DFT results

Crystal & Space group & System & Theory & Remark & Result \\
\hline
Mn$_{2}$Co & Fmmm & - & PET-OMat-S (machine-learned potential) & - & volume 11.3 Å³/atom \\
titanium(IV) sulfide & P$\bar{3}$m1 & +2.4% biaxial (0001) strain at constant perpendicular cell length & LDA & doubtful & density of states within about 0.2 eV of the Fermi level 0.182 states/eV per atom \\
In3GaSe4 & P3m1 & +2.4% uniaxial strain along [1-100] & HSE06@PBE & - & computed smallest direct gap 0.745 eV \\
Bi$_{4}$Se$_{3}$Te$_{3}$ & Cm & - & PBE+D3(BJ) & - & lattice constant a 15.21 Å; lattice constant b 4.182 Å; lattice constant c 9.469 Å; density 8.042 g/cm³; mean distance to the nearest neighbour 2.884 Å; β of the conventional cell 93.87 ° \\